Relaxed structures from a DFT study of Ru on Mo's site beside an adatom of H in free-standing monolayer 2H-MoS2

They can include metastable forms and reference structures, such as a clean host or a free molecule. Learned potentials proposed many of the starting structures, and made any amorphous part.

A slab (HMo35RuS72, charge +2, net moment 1 μB), relaxed in r2SCAN+rVV10:
109
Lattice="19.0338 0 0 -9.5169 16.4837 0 0 0 19" pbc="T T F"
S 0.01 1.839 7.322
S 3.187 1.839 7.304
S 6.357 1.837 7.307
S 9.525 1.836 7.317
S 12.695 1.833 7.337
S -1.589 4.564 7.331
S 1.591 4.588 7.308
S 4.77 4.585 7.307
S 7.94 4.583 7.314
S 11.107 4.579 7.323
S 14.274 4.57 7.332
S -3.177 7.318 7.324
S -0.002 7.323 7.316
S 3.178 7.328 7.314
S 6.353 7.33 7.318
S 9.52 7.328 7.323
S 12.687 7.324 7.325
S -4.767 10.072 7.324
S -1.59 10.07 7.318
S 1.589 10.073 7.319
S 4.765 10.075 7.327
S 7.936 10.076 7.338
S 11.095 10.075 7.332
S -6.358 12.824 7.331
S -3.175 12.819 7.316
S 0.002 12.821 7.319
S 3.179 12.823 7.334
S -7.918 15.571 7.322
S -4.747 15.565 7.308
S -1.581 15.57 7.313
S 1.591 15.571 7.327
S 15.859 1.803 7.363
S 6.351 12.824 7.363
S 9.492 12.831 7.364
S 4.766 15.57 7.363
S 7.951 15.578 7.47
Ru 0.089 0.05 8.84
Mo 3.191 0.002 8.865
Mo 6.349 0.007 8.867
Mo 9.515 0.005 8.875
Mo 12.679 0.005 8.899
Mo -1.572 2.737 8.899
Mo 14.275 2.749 8.904
Mo 1.598 2.76 8.865
Mo 4.77 2.753 8.863
Mo 7.936 2.751 8.87
Mo 11.102 2.751 8.884
Mo 0.005 5.492 8.874
Mo 3.182 5.493 8.867
Mo 6.351 5.496 8.87
Mo 9.52 5.495 8.878
Mo 12.689 5.494 8.885
Mo 15.859 5.487 8.885
Mo -1.588 8.237 8.875
Mo 1.587 8.237 8.872
Mo 4.763 8.237 8.876
Mo 7.934 8.238 8.885
Mo 11.103 8.24 8.885
Mo 14.272 8.239 8.881
Mo -3.176 10.989 8.875
Mo -0.002 10.987 8.874
Mo 3.172 10.985 8.883
Mo 6.345 10.977 8.899
Mo 9.52 10.987 8.904
Mo 12.682 10.989 8.886
Mo -4.758 13.74 8.874
Mo -1.589 13.738 8.872
Mo 1.583 13.737 8.883
Mo 4.751 13.731 8.91
Mo -7.932 13.752 8.899
Mo 7.912 13.709 8.959
Mo 6.313 16.48 8.959
S 0.025 1.825 10.41
S 3.189 1.84 10.421
S 6.35 1.837 10.425
S 9.512 1.835 10.435
S -1.576 4.582 10.441
S 1.597 4.585 10.428
S 4.767 4.58 10.426
S 7.933 4.579 10.431
S 11.1 4.582 10.441
S -3.171 7.325 10.437
S 0.002 7.324 10.431
S 3.174 7.32 10.428
S 6.346 7.318 10.435
S 9.519 7.32 10.441
S 12.689 7.325 10.442
S -4.758 10.073 10.437
S -1.588 10.071 10.43
S 1.581 10.066 10.432
S 4.749 10.055 10.442
S -6.336 12.826 10.441
S -3.172 12.822 10.43
S -0.008 12.818 10.432
S 3.153 12.808 10.449
S -7.923 15.592 10.409
S -4.746 15.573 10.428
S -1.589 15.571 10.428
S 1.567 15.568 10.442
S 12.676 1.841 10.454
S 15.856 1.852 10.477
S 14.271 4.588 10.45
S 7.934 10.055 10.454
S 11.11 10.064 10.45
S 6.311 12.778 10.476
S 9.533 12.804 10.477
S 4.706 15.559 10.475
S 7.818 15.502 10.616
H 7.092 15.083 11.696

A slab (HMo35RuS72, charge +2, net moment 1 μB), relaxed in r2SCAN+rVV10:
109
Lattice="19.0338 0 0 -9.5169 16.4837 0 0 0 19" pbc="T T F"
S 3.167 1.836 7.348
S 6.34 1.833 7.336
S 9.517 1.831 7.333
S 12.694 1.832 7.344
S 15.866 1.834 7.348
S -1.586 4.595 7.344
S 1.593 4.604 7.34
S 4.761 4.577 7.334
S 7.931 4.571 7.332
S 11.103 4.571 7.333
S 14.275 4.578 7.336
S -3.174 7.33 7.335
S 0.001 7.338 7.334
S 3.176 7.331 7.334
S 6.345 7.315 7.333
S 9.517 7.311 7.333
S 12.691 7.316 7.332
S 7.927 10.048 7.342
S 11.107 10.05 7.338
S -4.762 10.072 7.335
S -1.588 10.08 7.334
S 1.589 10.08 7.335
S 4.759 10.065 7.337
S -6.348 12.816 7.337
S -3.179 12.826 7.338
S 0.001 12.828 7.336
S 3.182 12.826 7.346
S 6.343 12.796 7.336
S 9.524 12.772 7.344
S -4.778 15.571 7.341
S -1.593 15.573 7.336
S 1.59 15.573 7.34
S 4.77 15.571 7.348
S 0.016 1.888 7.352
S -7.987 15.577 7.401
S 8 15.571 7.454
Mo 3.168 0.002 8.907
Mo 6.335 0.004 8.894
Mo 9.515 0.004 8.893
Mo 12.693 0.001 8.903
Mo 15.832 0.025 8.918
Ru 0.036 0.175 8.937
Mo 7.931 2.744 8.891
Mo 11.101 2.745 8.894
Mo -1.571 2.771 8.909
Mo 1.588 2.788 8.911
Mo 4.759 2.752 8.897
Mo 14.279 2.757 8.903
Mo 0.004 5.515 8.898
Mo 3.183 5.503 8.895
Mo 6.347 5.487 8.891
Mo 9.518 5.484 8.89
Mo 12.688 5.488 8.892
Mo 15.855 5.501 8.896
Mo -1.587 8.248 8.891
Mo 1.588 8.248 8.892
Mo 4.762 8.235 8.893
Mo 7.93 8.22 8.894
Mo 11.105 8.222 8.892
Mo 14.273 8.239 8.891
Mo 9.521 10.948 8.904
Mo -3.177 10.992 8.892
Mo 0 10.996 8.891
Mo 3.177 10.987 8.896
Mo 6.34 10.968 8.904
Mo 12.687 10.98 8.897
Mo 7.932 13.615 8.919
Mo -4.769 13.738 8.898
Mo -1.589 13.742 8.892
Mo 1.588 13.742 8.895
Mo 4.775 13.736 8.906
Mo 11.098 13.68 8.91
S 8.003 15.568 10.316
S 7.932 4.572 10.449
S -3.174 7.334 10.45
S -1.588 10.08 10.447
S 1.586 10.079 10.45
S -3.174 12.823 10.449
S -0.002 12.826 10.449
S -7.956 15.576 10.429
S -1.591 15.572 10.448
S 3.18 1.841 10.462
S 6.346 1.833 10.452
S 9.514 1.831 10.451
S 12.684 1.838 10.456
S 0.018 1.925 10.489
S 15.856 1.854 10.47
S -1.588 4.609 10.458
S 1.598 4.62 10.461
S 4.765 4.582 10.454
S 11.101 4.574 10.451
S 14.27 4.588 10.457
S 0 7.344 10.453
S 3.175 7.333 10.451
S 6.345 7.312 10.452
S 9.519 7.308 10.451
S 12.691 7.316 10.45
S 7.927 10.037 10.458
S 11.114 10.04 10.456
S -4.758 10.069 10.451
S 4.752 10.057 10.456
S -6.337 12.808 10.466
S 3.172 12.821 10.452
S 6.327 12.781 10.482
S 9.536 12.751 10.476
S -4.764 15.568 10.457
S 1.58 15.571 10.453
S 4.75 15.567 10.468
H 8.093 15.663 11.668

A slab (HMo35RuS72, charge +2, net moment 1 μB), relaxed in r2SCAN+rVV10:
109
Lattice="19.0338 0 0 -9.5169 16.4837 0 0 0 19" pbc="T T F"
S -0.005 1.839 7.643
S 9.507 1.836 7.637
S 12.678 1.837 7.624
S 15.85 1.838 7.623
S -1.589 4.587 7.626
S 7.926 4.579 7.645
S 11.093 4.584 7.632
S 14.264 4.585 7.624
S -3.177 7.329 7.631
S 0.004 7.322 7.634
S 3.18 7.316 7.645
S 6.349 7.323 7.648
S 9.514 7.33 7.645
S 12.68 7.332 7.637
S -1.59 10.075 7.64
S 1.591 10.07 7.637
S 4.77 10.071 7.645
S -0.004 12.822 7.64
S 3.177 12.819 7.634
S 1.581 15.57 7.631
S 4.75 15.566 7.626
S 7.922 15.567 7.643
S 3.174 1.786 7.707
S 6.334 1.833 7.666
S 1.594 4.56 7.655
S 4.76 4.563 7.659
S -4.765 10.079 7.651
S 7.944 10.079 7.659
S 11.097 10.081 7.666
S -6.361 12.838 7.717
S -3.186 12.828 7.667
S 6.364 12.823 7.655
S 9.557 12.841 7.707
S -4.782 15.573 7.717
S -1.595 15.571 7.651
S -7.942 15.574 7.836
Mo 6.359 0.007 9.229
Mo 9.52 0.005 9.196
Mo 12.687 0.008 9.184
Mo 15.846 0.003 9.185
Ru 18.947 0.05 9.155
Mo 1.576 2.737 9.228
Mo 4.757 2.747 9.238
Mo 7.932 2.752 9.208
Mo 11.099 2.751 9.188
Mo 14.265 2.753 9.181
Mo 17.437 2.759 9.185
Mo -0.003 5.492 9.193
Mo 3.177 5.488 9.209
Mo 6.346 5.493 9.208
Mo 9.515 5.496 9.199
Mo 12.683 5.496 9.188
Mo 15.853 5.492 9.184
Mo -1.586 8.237 9.19
Mo 1.589 8.237 9.194
Mo 4.763 8.239 9.202
Mo 7.932 8.24 9.208
Mo 11.1 8.238 9.208
Mo 14.272 8.236 9.195
Mo -3.17 10.984 9.208
Mo 0.003 10.987 9.193
Mo 3.178 10.989 9.194
Mo 6.352 10.988 9.209
Mo 9.516 10.99 9.238
Mo 12.691 10.973 9.229
Mo -1.581 13.736 9.208
Mo 1.59 13.738 9.19
Mo 4.759 13.74 9.193
Mo 7.934 13.75 9.228
Mo 3.194 0.002 9.331
Mo -4.748 13.73 9.257
Mo 11.112 13.716 9.331
S -0.021 1.826 10.73
S 12.684 1.837 10.742
S 15.844 1.841 10.739
S -1.598 4.586 10.746
S 11.103 4.578 10.749
S 14.268 4.58 10.742
S -3.172 7.318 10.746
S -0.001 7.324 10.749
S 1.59 10.071 10.749
S 3.173 12.822 10.749
S 1.592 15.571 10.746
S 4.747 15.574 10.746
S 7.925 15.588 10.73
S 6.364 1.843 10.783
S 9.525 1.835 10.755
S 3.175 1.864 10.823
S 1.576 4.587 10.763
S 4.764 4.592 10.776
S 7.937 4.583 10.763
S 3.172 7.327 10.758
S 6.345 7.326 10.764
S 9.516 7.318 10.763
S 12.69 7.316 10.755
S -4.744 10.048 10.767
S -1.577 10.063 10.753
S 4.757 10.073 10.758
S 7.921 10.062 10.776
S 11.102 10.05 10.783
S -6.297 12.752 10.82
S -3.142 12.803 10.782
S 0.013 12.817 10.753
S 6.332 12.825 10.763
S 9.49 12.802 10.823
S -4.675 15.56 10.82
S -1.558 15.567 10.767
S -7.601 15.378 11.162
H -8.757 16.044 11.377

A slab (HMo35RuS72, charge +2, net moment 3 μB), relaxed in r2SCAN+rVV10:
109
Lattice="19.0338 0 0 -9.5169 16.4837 0 0 0 19" pbc="T T F"
S 3.182 1.831 7.321
S 6.354 1.834 7.319
S 9.518 1.835 7.332
S -1.595 4.559 7.345
S 1.582 4.568 7.329
S 4.761 4.581 7.324
S 7.932 4.586 7.33
S 11.098 4.583 7.34
S 14.263 4.574 7.349
S -3.179 7.314 7.339
S -0.003 7.312 7.336
S 3.174 7.322 7.333
S 6.348 7.335 7.335
S 9.513 7.337 7.34
S 12.68 7.33 7.34
S -4.765 10.068 7.336
S -1.587 10.062 7.333
S 1.59 10.067 7.336
S 4.765 10.08 7.346
S 11.091 10.086 7.345
S -6.345 12.815 7.339
S -3.165 12.809 7.325
S 0.005 12.814 7.333
S -7.844 15.539 7.29
S -4.716 15.553 7.309
S -1.573 15.563 7.323
S 1.585 15.566 7.342
S -0.002 1.816 7.35
S 12.679 1.83 7.355
S 15.837 1.817 7.382
S 7.932 10.091 7.355
S 3.179 12.822 7.353
S 6.353 12.842 7.382
S 9.489 12.85 7.376
S 4.747 15.572 7.374
S 7.97 15.633 7.544
Ru 0.24 0.009 8.845
Mo 6.361 0 8.874
Mo 9.512 0.001 8.887
Mo 12.662 -0.001 8.916
Mo 1.587 2.742 8.885
Mo 4.768 2.747 8.874
Mo 17.415 2.746 8.915
Mo 7.929 2.752 8.881
Mo 11.09 2.753 8.897
Mo 14.251 2.755 8.918
Mo -0.001 5.48 8.891
Mo 3.173 5.485 8.882
Mo 6.344 5.497 8.883
Mo 9.512 5.501 8.89
Mo 12.678 5.501 8.897
Mo 15.855 5.487 8.898
Mo -1.589 8.232 8.888
Mo 1.585 8.232 8.887
Mo 4.76 8.238 8.891
Mo 7.929 8.248 8.898
Mo 11.096 8.25 8.896
Mo 14.27 8.239 8.892
Mo -3.173 10.982 8.885
Mo 0 10.981 8.887
Mo 3.17 10.983 8.898
Mo 6.342 10.989 8.915
Mo 9.519 11.001 8.915
Mo 12.687 10.987 8.895
Mo -4.74 13.732 8.88
Mo -1.584 13.731 8.881
Mo 1.579 13.733 8.897
Mo 4.745 13.738 8.929
Mo -7.913 13.756 8.903
Mo -6.29 16.463 8.868
Mo 15.763 0.019 8.987
Mo 7.913 13.73 8.97
S 0 1.814 10.433
S 3.19 1.825 10.427
S 6.348 1.832 10.432
S 9.502 1.834 10.443
S 1.589 4.565 10.442
S 4.761 4.573 10.435
S 7.925 4.58 10.439
S 11.09 4.586 10.448
S -3.175 7.323 10.446
S -0.001 7.315 10.44
S 3.171 7.314 10.439
S 6.342 7.322 10.445
S 9.513 7.329 10.449
S 12.682 7.332 10.449
S -4.757 10.072 10.445
S -1.588 10.065 10.439
S 1.58 10.061 10.443
S -6.325 12.822 10.445
S -3.165 12.814 10.438
S -0.008 12.812 10.442
S -7.849 15.572 10.438
S -4.719 15.56 10.437
S -1.586 15.564 10.437
S 12.657 1.84 10.466
S 15.827 1.871 10.495
S -1.584 4.578 10.457
S 14.259 4.595 10.459
S 4.75 10.06 10.454
S 7.933 10.07 10.464
S 11.107 10.076 10.458
S 3.151 12.807 10.461
S 6.318 12.796 10.49
S 9.536 12.828 10.482
S 1.555 15.563 10.455
S 4.675 15.556 10.509
S 7.827 15.553 10.603
H 7.163 15.11 11.71

A slab (HMo35RuS72, net moment 1 μB), relaxed in r2SCAN+rVV10:
109
Lattice="19.0338 0 0 -9.5169 16.4837 0 0 0 19" pbc="T T F"
S -7.81 15.491 7.299
S 3.18 1.833 7.365
S 6.358 1.834 7.384
S 9.523 1.836 7.411
S 12.683 1.833 7.441
S -0.03 1.854 7.376
S -1.605 4.571 7.42
S 1.577 4.584 7.39
S 4.76 4.588 7.391
S 7.933 4.589 7.407
S 11.1 4.586 7.425
S 14.264 4.575 7.438
S -3.177 7.32 7.422
S -0.003 7.322 7.411
S 3.174 7.33 7.407
S 6.349 7.34 7.414
S 9.514 7.339 7.423
S 12.682 7.331 7.427
S -4.757 10.063 7.416
S -1.579 10.063 7.411
S 1.595 10.073 7.415
S 4.769 10.088 7.428
S 7.935 10.096 7.44
S 11.091 10.087 7.43
S -6.33 12.796 7.404
S -3.15 12.801 7.396
S 0.016 12.814 7.411
S 3.188 12.828 7.438
S -4.698 15.542 7.361
S -1.562 15.56 7.395
S 1.595 15.567 7.423
S 15.83 1.809 7.477
S 6.367 12.863 7.482
S 9.478 12.854 7.464
S 4.769 15.579 7.475
S 7.972 15.64 7.615
Ru 0.282 0.025 8.777
Mo 1.57 2.739 8.922
Mo 4.76 2.744 8.931
Mo -4.731 13.728 8.943
Mo -6.292 16.45 8.896
Mo -3.154 16.48 8.939
Mo 9.515 0 8.966
Mo 12.666 0.002 9.002
Mo 7.927 2.751 8.955
Mo 11.09 2.754 8.982
Mo 14.251 2.756 9.011
Mo 17.404 2.756 8.99
Mo -0.003 5.487 8.963
Mo 3.168 5.486 8.951
Mo 6.341 5.498 8.959
Mo 9.511 5.503 8.974
Mo 12.679 5.504 8.985
Mo 15.857 5.497 8.984
Mo -4.759 8.242 8.979
Mo -1.585 8.236 8.971
Mo 1.587 8.237 8.966
Mo 4.758 8.242 8.971
Mo 7.929 8.251 8.982
Mo 11.098 8.252 8.983
Mo -6.337 10.984 8.974
Mo -3.164 10.982 8.965
Mo 0.005 10.983 8.968
Mo 3.172 10.987 8.982
Mo 6.346 10.994 9
Mo 9.519 11.006 9.001
Mo -7.9 13.746 8.956
Mo -1.577 13.73 8.957
Mo 1.584 13.734 8.981
Mo 4.747 13.741 9.022
Mo 15.794 0.018 9.095
Mo 7.921 13.765 9.08
S -0.02 1.755 10.449
S -7.902 15.591 10.443
S 3.169 1.809 10.463
S 6.335 1.829 10.497
S 9.497 1.833 10.523
S 1.583 4.546 10.502
S -1.581 4.586 10.536
S 4.752 4.564 10.502
S 7.919 4.578 10.518
S 11.088 4.588 10.536
S 14.262 4.601 10.549
S -3.169 7.33 10.535
S 0.004 7.316 10.521
S 3.169 7.31 10.517
S 6.338 7.32 10.526
S 9.512 7.33 10.535
S 12.685 7.336 10.538
S -4.749 10.075 10.53
S -1.581 10.068 10.524
S 1.583 10.062 10.528
S 4.751 10.061 10.539
S 11.112 10.081 10.542
S -6.317 12.828 10.511
S -3.161 12.818 10.513
S -0.006 12.814 10.525
S -4.736 15.563 10.49
S -1.589 15.565 10.511
S 1.555 15.564 10.54
S 12.655 1.842 10.556
S 15.836 1.88 10.588
S 7.935 10.073 10.551
S 3.151 12.808 10.552
S 6.323 12.795 10.577
S 9.557 12.842 10.562
S 4.675 15.564 10.595
S 7.797 15.533 10.836
H 6.891 14.996 11.701

A slab (HMo35RuS72, net moment 1 μB), relaxed in r2SCAN+rVV10:
109
Lattice="19.0338 0 0 -9.5169 16.4837 0 0 0 19" pbc="T T F"
S -7.811 15.492 7.3
S 3.18 1.833 7.364
S 6.358 1.834 7.383
S 9.524 1.835 7.41
S 12.684 1.833 7.44
S -0.029 1.855 7.374
S -1.604 4.571 7.419
S 1.578 4.584 7.388
S 4.761 4.588 7.39
S 7.934 4.589 7.405
S 11.101 4.585 7.424
S 14.265 4.574 7.437
S -3.177 7.32 7.42
S -0.002 7.322 7.409
S 3.175 7.33 7.406
S 6.35 7.34 7.413
S 9.515 7.339 7.422
S 12.683 7.331 7.426
S -4.756 10.063 7.415
S -1.578 10.063 7.41
S 1.596 10.073 7.414
S 4.77 10.088 7.427
S 7.935 10.095 7.439
S 11.091 10.086 7.429
S -6.33 12.796 7.404
S -3.15 12.801 7.395
S 0.017 12.814 7.41
S 3.189 12.828 7.437
S -4.698 15.542 7.361
S -1.562 15.56 7.394
S 1.596 15.566 7.423
S 15.831 1.808 7.476
S 6.368 12.862 7.481
S 9.479 12.853 7.464
S 4.77 15.579 7.474
S 7.974 15.638 7.614
Ru 0.282 0.028 8.777
Mo 1.571 2.74 8.921
Mo 4.761 2.744 8.929
Mo 3.169 5.486 8.95
Mo -4.731 13.728 8.942
Mo -6.293 16.45 8.896
Mo -3.154 16.48 8.938
Mo 9.516 -0.001 8.965
Mo 12.668 0.002 9.001
Mo 7.928 2.75 8.954
Mo 11.092 2.753 8.981
Mo 14.252 2.756 9.01
Mo 17.406 2.756 8.989
Mo -0.001 5.487 8.961
Mo 6.342 5.497 8.957
Mo 9.512 5.502 8.973
Mo 12.681 5.503 8.984
Mo 15.858 5.496 8.983
Mo -4.758 8.241 8.978
Mo -1.584 8.236 8.969
Mo 1.588 8.237 8.964
Mo 4.759 8.242 8.97
Mo 7.93 8.25 8.981
Mo 11.099 8.251 8.982
Mo -6.337 10.984 8.973
Mo -3.163 10.982 8.964
Mo 0.005 10.983 8.967
Mo 3.173 10.987 8.981
Mo 6.347 10.994 9
Mo 9.52 11.005 9
Mo -7.9 13.745 8.956
Mo -1.576 13.73 8.956
Mo 1.585 13.734 8.98
Mo 4.748 13.741 9.021
Mo 15.797 0.017 9.094
Mo 7.921 13.764 9.08
S -0.018 1.756 10.448
S -7.902 15.591 10.443
S 3.17 1.81 10.461
S 6.335 1.828 10.496
S 9.498 1.833 10.522
S 1.584 4.547 10.501
S -1.579 4.586 10.535
S 4.752 4.564 10.5
S 7.92 4.577 10.517
S 11.089 4.587 10.535
S 14.264 4.6 10.548
S -3.168 7.329 10.534
S 0.005 7.316 10.52
S 3.17 7.31 10.516
S 6.339 7.32 10.525
S 9.513 7.329 10.534
S 12.686 7.335 10.537
S -4.748 10.075 10.529
S -1.581 10.068 10.523
S 1.584 10.062 10.527
S 4.752 10.061 10.538
S 7.936 10.073 10.55
S 11.113 10.08 10.541
S -6.317 12.827 10.51
S -3.161 12.818 10.512
S -0.005 12.813 10.524
S -4.736 15.563 10.489
S -1.589 15.565 10.51
S 1.557 15.564 10.539
S 12.657 1.841 10.555
S 15.839 1.879 10.587
S 3.152 12.807 10.551
S 6.324 12.794 10.576
S 9.558 12.84 10.561
S 4.677 15.564 10.594
S 7.798 15.532 10.835
H 6.893 14.994 11.7

A slab (HMo35RuS72, net moment 1 μB), relaxed in r2SCAN+rVV10:
109
Lattice="19.0338 0 0 -9.5169 16.4837 0 0 0 19" pbc="T T F"
S 12.672 1.835 7.738
S 15.849 1.835 7.719
S 0.03 1.858 7.738
S -1.578 4.585 7.746
S 14.271 4.591 7.746
S 4.691 15.54 7.714
S 7.802 15.49 7.656
S 1.559 15.558 7.75
S 6.348 1.832 7.806
S 9.508 1.836 7.768
S 1.608 4.567 7.784
S 4.769 4.571 7.802
S 7.932 4.586 7.785
S 11.098 4.592 7.763
S -3.175 7.331 7.764
S 0.004 7.319 7.769
S 3.179 7.318 7.782
S 6.353 7.331 7.788
S 9.519 7.342 7.784
S 12.683 7.343 7.773
S -4.768 10.091 7.79
S -1.595 10.072 7.774
S 1.58 10.061 7.769
S 4.758 10.062 7.776
S 7.947 10.09 7.794
S 11.098 10.101 7.806
S -3.19 12.829 7.806
S -0.017 12.811 7.769
S 3.15 12.798 7.752
S 6.333 12.795 7.765
S 9.567 12.862 7.838
S -4.77 15.575 7.85
S -1.595 15.564 7.783
S 3.204 1.795 7.853
S -6.367 12.869 7.859
S -7.976 15.645 8.027
Ru 18.721 0.035 9.133
Mo 9.52 -0.001 9.322
Mo -1.576 2.743 9.279
Mo 14.269 2.746 9.285
Mo 7.943 2.754 9.342
Mo 11.105 2.752 9.311
Mo -3.17 5.488 9.307
Mo 0.002 5.485 9.322
Mo 3.178 5.497 9.346
Mo 6.354 5.503 9.347
Mo 9.522 5.504 9.333
Mo 12.691 5.499 9.315
Mo -4.758 8.242 9.329
Mo -1.586 8.235 9.323
Mo 1.586 8.235 9.329
Mo 4.759 8.241 9.339
Mo 7.936 8.253 9.345
Mo 11.104 8.252 9.343
Mo -3.17 10.985 9.345
Mo -0.003 10.981 9.327
Mo 3.165 10.981 9.323
Mo 6.337 10.984 9.335
Mo -1.581 13.732 9.342
Mo 1.577 13.728 9.313
Mo 4.729 13.727 9.299
Mo 7.898 13.747 9.319
Mo 3.15 16.479 9.292
Mo 6.28 16.45 9.25
Mo 6.374 -0.001 9.367
Mo 1.631 2.757 9.358
Mo 4.783 2.755 9.38
Mo -6.342 10.993 9.367
Mo 9.514 11.011 9.37
Mo -4.742 13.74 9.398
Mo 3.257 0.015 9.487
Mo -7.916 13.76 9.469
S 0.014 1.772 10.815
S 15.856 1.811 10.817
S 4.728 15.563 10.845
S 7.88 15.59 10.803
S 6.383 1.842 10.92
S 9.539 1.833 10.881
S 12.696 1.829 10.85
S -1.588 4.548 10.859
S 1.581 4.59 10.899
S 4.773 4.603 10.913
S 7.947 4.588 10.896
S 11.115 4.578 10.874
S 14.28 4.565 10.857
S -3.169 7.309 10.874
S -0.004 7.315 10.879
S 3.17 7.331 10.896
S 6.349 7.336 10.899
S 9.522 7.329 10.896
S 12.695 7.32 10.884
S -4.747 10.056 10.901
S -1.579 10.059 10.888
S 1.583 10.067 10.883
S 4.748 10.075 10.89
S 7.92 10.081 10.906
S 11.099 10.072 10.915
S -3.141 12.801 10.918
S 0.01 12.811 10.884
S 3.161 12.817 10.87
S 6.313 12.827 10.87
S 9.475 12.846 10.936
S -1.546 15.562 10.901
S 1.589 15.564 10.866
S 3.198 1.881 10.963
S -6.307 12.774 10.957
S -4.642 15.559 10.977
S -7.559 15.404 11.344
H -8.704 16.111 11.317

A slab (HMo35RuS72, charge +1), relaxed in r2SCAN+rVV10:
109
Lattice="19.0338 0 0 -9.5169 16.4837 0 0 0 19" pbc="T T F"
S 3.182 1.836 7.325
S 6.357 1.833 7.349
S -0.018 1.879 7.318
S 1.585 4.599 7.341
S 4.767 4.587 7.349
S -7.898 15.527 7.318
S -4.74 15.555 7.341
S 9.528 1.834 7.374
S 12.701 1.832 7.401
S 15.856 1.791 7.436
S -1.6 4.576 7.379
S 7.94 4.583 7.368
S 11.108 4.578 7.386
S 14.274 4.565 7.398
S -3.179 7.321 7.383
S -0.004 7.331 7.366
S 3.177 7.333 7.363
S 6.353 7.333 7.374
S 9.519 7.329 7.386
S 12.686 7.323 7.39
S -4.765 10.068 7.383
S -1.588 10.071 7.374
S 1.592 10.078 7.374
S 4.769 10.083 7.386
S 7.938 10.082 7.401
S 11.091 10.077 7.398
S -6.353 12.809 7.379
S -3.17 12.813 7.366
S 0.008 12.822 7.374
S 3.187 12.828 7.395
S 6.368 12.844 7.443
S 9.48 12.835 7.436
S -1.576 15.567 7.363
S 1.6 15.571 7.386
S 4.791 15.575 7.443
S 7.948 15.577 7.515
Ru 0.116 0.066 8.757
Mo 6.343 0.002 8.908
Mo 9.515 0.002 8.929
Mo -1.582 2.747 8.943
Mo 4.76 2.747 8.895
Mo 7.931 2.748 8.92
Mo 11.103 2.748 8.945
Mo 1.582 2.754 8.875
Mo 0.003 5.495 8.917
Mo 3.175 5.491 8.908
Mo 6.346 5.493 8.92
Mo 9.517 5.494 8.937
Mo 12.688 5.493 8.948
Mo 15.86 5.492 8.943
Mo -1.587 8.24 8.93
Mo 1.587 8.239 8.923
Mo 4.76 8.238 8.93
Mo 7.932 8.24 8.945
Mo 11.102 8.24 8.948
Mo 14.274 8.24 8.942
Mo -3.173 10.988 8.93
Mo 0 10.988 8.929
Mo 3.173 10.988 8.941
Mo 12.687 10.987 8.943
Mo -7.928 13.739 8.943
Mo -4.756 13.737 8.917
Mo -1.587 13.737 8.923
Mo 1.586 13.736 8.941
Mo -6.34 16.475 8.875
Mo 12.683 0.006 8.961
Mo 14.277 2.745 8.971
Mo 6.347 10.98 8.961
Mo 9.516 10.99 8.971
Mo 4.751 13.731 8.979
Mo 7.922 13.746 9.052
Mo 6.35 16.469 9.051
S 0.009 1.769 10.401
S 3.165 1.826 10.434
S -7.979 15.605 10.401
S 6.335 1.832 10.464
S 9.505 1.832 10.488
S 12.676 1.838 10.518
S 15.874 1.861 10.542
S -1.571 4.586 10.489
S 1.59 4.562 10.459
S 4.755 4.568 10.464
S 7.924 4.574 10.482
S 11.096 4.579 10.5
S 14.275 4.589 10.511
S -3.168 7.328 10.496
S 0.005 7.321 10.479
S 3.17 7.313 10.475
S 6.34 7.314 10.488
S 9.515 7.318 10.5
S 12.69 7.325 10.503
S -4.754 10.075 10.496
S -1.585 10.073 10.486
S 1.581 10.065 10.486
S 4.748 10.054 10.499
S 7.931 10.057 10.518
S 11.112 10.067 10.511
S -6.33 12.829 10.489
S -3.173 12.826 10.479
S -0.009 12.819 10.486
S 3.151 12.807 10.512
S 6.315 12.775 10.538
S 9.549 12.815 10.542
S -4.77 15.578 10.459
S -1.598 15.571 10.475
S 1.565 15.567 10.499
S 4.705 15.564 10.538
S 7.785 15.483 10.835
H 6.858 14.948 11.682
